First-principles data

Task: estimate the DFT-r2SCAN result for AgBaO3 (Pm-3m).
Answer: ratio of O(p) PDOS to total DOS at EF 87 %

Task: estimate the DFT-r2SCAN result for Ag3Pd3O8 (R-3m).
Answer: ratio of O(p) PDOS to total DOS at EF 76 %

Task: estimate the DFT-r2SCAN result for the sodium copper palladium oxide NaCuPdO₄ (#10).
Answer: ratio of O(p) PDOS to total DOS at EF 59 %